First-principles data

## bimolecular gas-phase exchange SiBr₄ + AlH₃ → SiHBr₃ + AlH₂Br
transition-state theory with Eckart tunneling on CCSD(T)//ωB97X-D3(BJ) results
remark: not checked against measurements; overstated, as the saddle lies below the reactants; its basis overbinds saddles with such heavy atoms, so the barrier is probably too low
log10 of the high-pressure-limit rate constant (cm³ molecule⁻¹ s⁻¹) at 100 °C: -14.8
log10 of the high-pressure-limit rate constant (cm³ molecule⁻¹ s⁻¹) at 200 °C: -14.5
log10 of the high-pressure-limit rate constant (cm³ molecule⁻¹ s⁻¹) at 300 °C: -14.3
log10 of the high-pressure-limit rate constant (cm³ molecule⁻¹ s⁻¹) at 400 °C: -14.1